First-principles data

An O atom (bonded to 3 Ga; 3.02 Å from the defect) at an O vacancy (charge +2; the missing O was bonded to 4 Ga; nearest metals Ga at 2.0 Å, Ga at 2.1 Å, Ga at 2.3 Å, Ga at 2.4 Å and Ga at 3.6 Å) in amorphous Ga-Zn-O with Ga:Zn = 5:1 was studied in r²SCAN (remark: not checked against measurements; a learned potential made the glass; without the cell's charged background, about 0.2 eV higher per unit of positive charge; with the core hole its sign may differ), where its initial-state O 1s core-level binding energy shift relative to the O average in the defect-free film equals 0.75 eV and its initial-state O 1s core-level shift (CLS) from the same atom's binding energy in the pristine structure equals 0.27 eV.

An O atom (bonded to 2 In and 1 Ga; 2.99 Å from the defect) at an O vacancy holding two H (charge 0; as two H on metals; the missing O was bonded to 2 In and 1 Ga; nearest metals Ga at 1.9 Å, Ga at 2.7 Å, In at 2.9 Å, Ga at 3.2 Å and In at 3.3 Å) in amorphous In-Ga-O with In:Ga = 1:2 was studied in r²SCAN (remark: not checked against measurements; a learned potential made the glass; with the core hole its sign may differ), where its initial-state O 1s core-level binding energy shift relative to the O average in the defect-free film equals -0.15 eV and its initial-state O 1s core-level shift (CLS) from the same atom's binding energy in the pristine structure equals -0.03 eV.

An O atom (bonded to 3 Ga; 2.62 Å from the defect) at an O vacancy (charge +2; the missing O was bonded to 2 Ga and 1 Zn; nearest metals Ga at 2.2 Å, Zn at 2.5 Å, Ga at 2.9 Å, Ga at 3.0 Å and Ga at 3.2 Å) in amorphous In-Ga-Zn oxide (In:Ga:Zn = 1:4:1) was studied in r²SCAN (remark: not checked against measurements; a learned potential made the glass; includes a lasting rearrangement of the glass; without the cell's charged background, about 0.2 eV higher per unit of positive charge; with the core hole its sign may differ), where its initial-state O 1s core-level binding energy shift relative to the O average in the defect-free film equals 1.03 eV and its initial-state O 1s core-level shift (CLS) from the same atom's binding energy in the pristine structure equals 0.21 eV.

An O atom (bonded to 2 In and 1 Zn; 3.74 Å from the defect) at an O vacancy (charge +2; the missing O was bonded to 1 In and 3 Zn; nearest metals Zn at 1.8 Å, Zn at 2.0 Å, In at 2.7 Å, Zn at 2.7 Å and In at 3.3 Å) in amorphous In-Zn-O with In:Zn = 2:1 was studied in r²SCAN (remark: not checked against measurements; a learned potential made the glass; without the cell's charged background, about 0.2 eV higher per unit of positive charge; with the core hole its sign may differ), where its initial-state O 1s core-level binding energy shift relative to the O average in the defect-free film equals 0.12 eV and its initial-state O 1s core-level shift (CLS) from the same atom's binding energy in the pristine structure equals 0.28 eV.

An O atom (bonded to 3 In and 1 Zn; 3.04 Å from the defect) at an O vacancy holding one H (charge +1; as H on metal; the missing O was bonded to 2 In, 1 Ga and 1 Zn; nearest metals Ga at 1.7 Å, In at 2.2 Å, In at 2.5 Å, Zn at 2.5 Å and Ga at 3.2 Å) in amorphous In-Ga-Zn oxide (In:Ga:Zn = 2:1:3) was studied in r²SCAN (remark: not checked against measurements; a learned potential made the glass; without the cell's charged background, about 0.2 eV higher per unit of positive charge; with the core hole its sign may differ), where its initial-state O 1s core-level binding energy shift relative to the O average in the defect-free film equals 0.47 eV and its initial-state O 1s core-level shift (CLS) from the same atom's binding energy in the pristine structure equals 0.10 eV.